Calculated properties

crystal	system	method	remark	⁷¹Ga quadrupole coupling C_Q (eQV_zz/h) [MHz]
amorphous InGaZnO4 cooled from the melt at 3 K/ps	Ga atom (bonded to 4 O at 1.83 to 1.92 Å), defect-free, quenched sample 1	r2SCAN with semicore states	such values missed their lab check; a learned potential made the glass	17.5